At the transition-state theory on r²SCAN+rVV10 (no better than guessing on published processes) level, the initial uptake of MoO2Cl2 after the inhibitor acetylacetone (enol) (100 Pa; a full layer wherever it stays) on amorphous WO3 with 4.1 OH per nm² (a model of tungsten's native oxide) versus amorphous HfO2 with 6.7 OH per nm² (precursor at 10 Pa) (remark: this method missed its lab check on sticking probabilities; first steps on ideal surfaces, not a film's selectivity; one patch of a glass that a learned potential made; the limits are for a further step that takes 1 s or no time; this approach missed its lab check on selectivity; uptake on HfO2 is rough; uptake on oxidised W is rough) shows a lower limit of log10 of the uptake rate on oxidised W over that on HfO2 (250 °C) of 4.7, a lower limit of log10 of the uptake rate on oxidised W over that on HfO2 (400 °C) of 3.7, a upper limit of log10 of the uptake rate on oxidised W over that on HfO2 (250 °C) of 6.5 and a upper limit of log10 of the uptake rate on oxidised W over that on HfO2 (400 °C) of 5.2.